DFT results

An isolated sheet of Al₂NCl was studied in HSE06@PBE, where its calculated VBM–CBM gap equals 3.44 eV.
cubic SrTaO₃ was studied in optB88-vdW, where its cell volume per atom equals 13.3 Å3/atom.
Within PET-MAD-S 1.6 (machine-learned potential), AgZn (P4/mmm, no. 123) is found to have a heat of formation of -0.04 eV per atom. Experimentally, AgZn (β-brass (B2), Pm-3m) has a formation enthalpy of -6.27 kJ/mol (298 K).
TiTaO₄ (Cmmm, no. 65) was studied in PBEsol, where its cell volume per atom equals 11.1 Å3/atom.